First-principles data

Calculations on Ge6 Nb1 Ta2 (space group C222, no. 21) with GGA-PBE yield a mean Nb–neighbor distance (10 nearest neighbors) of 2.809 Å.